{"formula": "Ga-doped 4H-SiC (P6₃mc, 1.56% of C sites substituted, 7.6×10²⁰ cm⁻³)", "case": "neutral dopant in a periodic supercell, hexagonal site with 4 Si neighbors, undoped r2SCAN lattice parameters, 3m site symmetry, without SOC", "xc": "LAK on r2SCAN geometries", "remark": "not checked against measurements; another form is close in energy, and other methods may prefer it", "share of the conduction band edge on Ga [%]": 1.8, "spin splitting of the conduction band edge (minority minus majority) [eV]": 0.007}